Computed values

We ran ωB97X-D3(BJ) on the gas-phase chlorination of CpRu(CO)2Et by TiCl₄ to CpRu(CO)2Cl, with Ti(C₂H₅)Cl₃ as coproduct and found that its activation entropy at 298 K and 1 bar relative to the separated reactants on the singlet surface is -176.6 J/(mol K) and its zero-point energy of the singlet transition state relative to the separated reactants is -2.1 kJ/mol.
We ran ωB97X-D3(BJ) on the gas-phase ligand exchange SiH2ClCH3 + AlH3 → SiH3Cl + AlH2(CH3) and found that its activation entropy at 298 K and 1 bar relative to the separated reactants on the singlet surface is -159.5 J/(mol K) and its zero-point energy of the singlet transition state relative to the separated reactants is 14.6 kJ/mol.
When the gas-phase formation of Sn(CH₃O)₂Cl₂ and HCl from Sn(CH₃O)Cl₃ and CH₃OH by protonolysis is calculated with ωB97X-D3(BJ), the activation entropy at 298 K and 1 bar relative to the separated reactants on the singlet surface is -170.0 J/(mol K) and the zero-point energy of the singlet transition state relative to the separated reactants is -7.6 kJ/mol.
We ran ωB97X-D3(BJ) on the gas-phase formation of GeI₄ and HCl from GeClI₃ and HI by protonolysis and found that its activation entropy at 298 K and 1 bar relative to the separated reactants on the singlet surface is -146.2 J/(mol K) and its zero-point energy of the singlet transition state relative to the separated reactants is -1.6 kJ/mol.
We ran ωB97X-D3(BJ) on the gas-phase abstraction reaction between Ir(Me-amd)(CO)₂ and hydrogen atoms producing Ir(CH₃NC(CH₂)NCH₃)(CO)₂ plus H₂ (Me-amd: N,N'-dimethylacetamidinate) and found that its doublet TS entropy relative to isolated reactants (T = 298 K, p = 1 bar) is -100.5 J/(mol K) and its zero-point energy correction to the activation enthalpy from separated reactants (doublet pathway) is -6.5 kJ/mol.
We ran PBE0-D3(BJ) on the gas-phase reaction Al(N(CH3)2)2(CH3) → AlH(N(CH3)2)(CH3) + CH3NCH2 (remark: the same calculation in ωB97M-V missed its lab check on main-group barriers; the saddle lies below the separated products) and found that its single-step activation entropy at 298 K and 1 bar is 3 J/(mol K).
We ran ωB97X-D3(BJ) on the gas-phase abstraction Ga(CH3)3 + F → Ga(CH2)(CH3)2 + HF and found that its doublet TS entropy relative to isolated reactants (T = 298 K, p = 1 bar) is -126.4 J/(mol K) and its zero-point energy correction to the activation enthalpy from separated reactants (doublet pathway) is -8.9 kJ/mol.
When the gas-phase formation of SnI₄ and HCl from SnClI₃ and HI by protonolysis is calculated with ωB97X-D3(BJ), the activation entropy at 298 K and 1 bar relative to the separated reactants on the singlet surface is -146.9 J/(mol K) and the zero-point energy of the singlet transition state relative to the separated reactants is -2.9 kJ/mol.
We ran ωB97X-D3(BJ) on the gas-phase formation of TaClF₄ and SiF(CH₃)₃ from TaF₅ and SiCl(CH₃)₃ via ligand exchange and found that its activation entropy at 298 K and 1 bar relative to the separated reactants on the singlet surface is -170.7 J/(mol K) and its zero-point energy of the singlet transition state relative to the separated reactants is 3.4 kJ/mol.
We ran ωB97X-D3(BJ) on the gas-phase reaction between SiCl₄ and SiHCl yielding the insertion product SiHCl₂SiCl₃ and found that its activation entropy at 298 K and 1 bar relative to the separated reactants on the singlet surface is -152.7 J/(mol K) and its zero-point energy of the singlet transition state relative to the separated reactants is 4.7 kJ/mol.
When WBr₅ + (CH₃)₃CNH₂ → W((CH₃)₃CNH)Br₄ + HBr (protonolysis, gas phase) is calculated with ωB97X-D3(BJ), the doublet TS entropy relative to isolated reactants (T = 298 K, p = 1 bar) is -189.0 J/(mol K) and the zero-point energy correction to the activation enthalpy from separated reactants (doublet pathway) is -11.2 kJ/mol.
We ran ωB97X-D3(BJ) on RuF₅ + CH₃CH(CH₃)OH → Ru(CH₃CH(CH₃)O)F₄ + HF (protonolysis, gas phase) and found that its ΔS‡ at 298 K and 1 bar, quartet path, relative to separated reactants is -178.4 J/(mol K) and its zero-point part of the activation enthalpy, quartet route, from infinitely separated reactants is -2.0 kJ/mol.
When the gas-phase abstraction Ru(PhEt)(chd) + F → Ru(cyclo[CH2CHCHCHCHCH])(PhEt) + HF (PhEt: ethylbenzene, chd: 1,3-cyclohexadiene) is calculated with ωB97X-D3(BJ), the doublet TS entropy relative to isolated reactants (T = 298 K, p = 1 bar) is -129.5 J/(mol K) and the zero-point energy correction to the activation enthalpy from separated reactants (doublet pathway) is -7.3 kJ/mol.
When the gas-phase formation of W(OH)₃Br₂ and HBr from W(OH)₂Br₃ and H₂O by protonolysis is calculated with ωB97X-D3(BJ), the doublet TS entropy relative to isolated reactants (T = 298 K, p = 1 bar) is -157.8 J/(mol K) and the zero-point energy correction to the activation enthalpy from separated reactants (doublet pathway) is -5.8 kJ/mol.
We ran ωB97X-D3(BJ) on MoBr₄ + Si₂Cl₆ → Mo(SiCl₃)Br₃ + SiBrCl₃ (silylation, gas phase) and found that its S(TS) − S(separated reactants) at 298 K and 1 bar on the triplet path is -200.1 J/(mol K) and its zero-point vibrational energy (ZPVE) contribution to the enthalpy of activation from the isolated reactants on the triplet surface is 2.6 kJ/mol.
We ran ωB97X-D3(BJ) on the gas-phase formation of RuOF₃I and HF from RuOF₄ and HI by protonolysis and found that its activation entropy at 298 K and 1 bar relative to the separated reactants on the singlet surface is -138.8 J/(mol K) and its zero-point energy of the singlet transition state relative to the separated reactants is 0.0 kJ/mol.